Calculated properties

Crystal & System & Method & Remark & E_act vs. separately adsorbed reactants [eV] \\
\hline
the reaction CHCCHCCH* + O* → CHCCHCC* + OH* on Ir(100) & - & RPBE//rev-vdW-DF2 & - & 1.00 \\
the reaction CHCHCHCHCC* + O* → CCHCHCHCC* + OH* on Rh(100) & - & r2SCAN+rVV10//rev-vdW-DF2 & the same calculation in rev-vdW-DF2 missed its lab check & 0.98 \\
reaction Mo(CH2CHCH2)Cp(CO)2* + H* → Mo(CH2CHCH2)(CO)2* + CpH* on Mo(321) precovered with 10.8 H per nm² & surface cell area 1.67 nm² & rev-vdW-DF2 & this method missed its lab check on clean surfaces' barriers; an adsorbate's ring lies on the surface, and has nearly left its metal; the barrier may be too high, as the path starts above the reactants' lowest state; a lower path, on which other bonds change too, may exist; the barrier may be too low, as DFT didn't follow the whole path; DFT didn't follow the whole path & 1.89 \\